Calculated properties

MgTi2Nb (P4/mmm), (110) surface, 11.7 Å film by mTASK (remark: doubtful: the run may have ended in a false, metastable or unconverged electronic or spin state) → WF 3.81 eV
LiNbO3-type MgTiO3 (R3c, No. 161) by DFT-PBEsol → conduction-band effective mass 1.82 m_0